Simulation summary

Crystal & Space group & Case & Functional & Remark & Surface energy per unit area [J/m²] \\
\hline
Al2CoNi & P21 & (100) surface, 13.7 Å thick film & DFT (LDA) & doubtful: it includes the strain energy of another functional's geometry & 2.1 \\
COV2 & R-3m & (11-20) surface, 4.4 Å thick film & PET-OMat-S (machine-learned potential) & - & 2.1 \\
InGaTe2 & R-3m & (11-20) surface, 8.3 Å film & DFT (LDA) & - & 0.4 \\
ordered In0.5Ga0.5Sb & Cm & (010) surface, 8.6 Å thick film & r²SCAN+D3(BJ)-ATM & doubtful: it includes the strain energy of another functional's geometry & 0.5 \\
calcium diantimonide (CaSb2) & P21/m & (010) surface, 8.6 Å thick film & PET-OMat-S (machine-learned potential) & - & 0.4 \\
wurtzite zinc oxide & P63mc & (10-10) surface, 8.5 Å thick film & PBEsol+D3 & doubtful: it includes the strain energy of another functional's geometry & 1.4 \\
α-gallium(III) oxide & R-3c & (0001) surface, 13.5 Å thick film & PET-MAD-S 1.6+D3(BJ) (machine-learned potential) & - & 1.5 \\
Ga3AsSb2 & Imm2 & (100) surface, 4.2 Å film & PET-MAD-S 1.6 (machine-learned potential) & - & 0.5 \\